Q: What does LDA give for Si substituting for In (next to 4 As) in In2PAs in R3m (25% Si) (remark: doubtful)?
A: The total spin magnetic moment of the cell is 0.001 Bohr magnetons and the maximum local spin moment is 0.001 Bohr magnetons.